Calculated properties

Ba2SrTaO6 [C2/m], (010) surface, 6.0 Å film
functional: r2SCAN
mean density of states in a window of roughly ±0.2 eV centred on EF: 0.892 states/eV per atom

NbTi2Ge2 [P4/mbm, tetragonal], (100) face, 10.2 Å film
functional: HSEsol
mean density of states in a window of roughly ±0.2 eV centred on EF: 0.560 states/eV per atom

SnCuZr [P-6m2, hexagonal]
functional: vdW-DF2
mean density of states in a window of roughly ±0.2 eV centred on EF: 0.459 states/eV per atom

Cu4Pd5W [P4/mmm, tetragonal]
functional: PBEsol
mean density of states in a window of roughly ±0.2 eV centred on EF: 0.641 states/eV per atom

Ag8In2Sn [C2/m], (110) surface, 8.1 Å film
functional: LDA
mean density of states in a window of roughly ±0.2 eV centred on EF: 0.349 states/eV per atom

HfZr3Sb2P2 [P3m1], (11-20) surface, 3.8 Å film
functional: HSE06
mean density of states in a window of roughly ±0.2 eV centred on EF: 0.364 states/eV per atom

W5Mo4 [C2/m], (100) surface, 9.4 Å film
functional: HSE06
mean density of states in a window of roughly ±0.2 eV centred on EF: 0.822 states/eV per atom

hcp Ba
functional: HSE03
mean density of states in a window of roughly ±0.2 eV centred on EF: 1.387 states/eV per atom
mean Fermi speed: 2.754 10⁵ m/s

Ni2TaTiSi2 [Amm2, orthorhombic]
functional: MVS
mean density of states in a window of roughly ±0.2 eV centred on EF: 0.563 states/eV per atom

Ba2NiCu [R3m], (11-20) surface, 4.3 Å film
functional: PBEsol
mean density of states in a window of roughly ±0.2 eV centred on EF: 0.986 states/eV per atom

Zn3Zr2 [Cmcm, orthorhombic], (001) face, 6.3 Å film
functional: HSE06
mean density of states in a window of roughly ±0.2 eV centred on EF: 0.795 states/eV per atom

BiScSe [P4/nmm, tetragonal], (110) face, 8.1 Å film
functional: PBEsol
mean density of states in a window of roughly ±0.2 eV centred on EF: 0.659 states/eV per atom